First-principles data

[rVV10] aluminum nitride (#194): calculated band gap = 1.69 eV [expt.: AlN (adamantine, P63mc): band gap 6.2 eV (300 K)]
[MS2] tantalum titanium carbide (TaTi2C3) (#164): density of states within about 0.2 eV of the Fermi level = 0.237 states/eV per atom
[PBE+U] vanadium monoxide (#139), at 8 gigapascals: largest spin moment on one atom = 2.492 μB
[PBEsol] ordered Mg0.5Cd0.5S0.5Se0.5 (#160), uniaxially strained by +2.4% along [0001]: lowest optical phonon at the zone centre (negative if imaginary) = 47.17 cm⁻¹
[rev-vdW-DF2] SnSSe, isolated sheet, uniaxially strained in-plane by +2.25%, normal to a shortest lattice vector: electron affinity = 5.67 eV
[PBE0] ordered Hf0.25Zr0.5Ti0.25O2 (#10), under biaxial strain of +1% in the (001) plane: calculated smallest direct gap = 4.777 eV
[PBE] willemite-II Si3N4 (I-43d) (remark: doubtful: it includes the strain energy of another functional's geometry): formation energy = -0.89 eV per atom [expt.: Si3N4 (phase not stated): formation enthalpy -787.8 kJ/mol, or -1.166 eV/atom (298.15 K)]
[SevenNet-l3i5 (machine-learned potential)] Cu2F3 (R-3c): formation energy = -1.37 eV per atom
[rVV10] GaB2N3 (R32): mean electron effective mass = 0.56 electron masses
[HSE06@PBE] aluminum sulfide (#167), under biaxial strain of +2% in the (0001) plane: calculated band gap = 3.41 eV [expt.: unstrained Al2S3 (wurtzite): band gap 4.1 eV (298 K)]
[PET-OMAD-S (machine-learned potential)] Y6ScGaN8 (C2/m) (remark: without LO-TO splitting): highest zone-center phonon frequency = 588 cm⁻¹
[LDA] Ti4SSe5Te2 (Pm): density of states within about 0.4 eV of the Fermi level = 0.610 states/eV per atom